Simulation summary

Nb14MoGa (P4/mmm) | r2SCAN meta-GGA | avg. Bader vol. (Nb) 17.5 Å3 | avg. Bader vol. (Mo) 19.1 Å3 | avg. Bader vol. (Ga) 18.7 Å3
Ba2ZnPuS5 (Cmc21) | r2SCAN+rVV10 | avg. Bader vol. (Ba) 25.9 Å3 | avg. Bader vol. (Zn) 13.4 Å3 | avg. Bader vol. (Pu) 18.8 Å3 | avg. Bader vol. (S) 29.7 Å3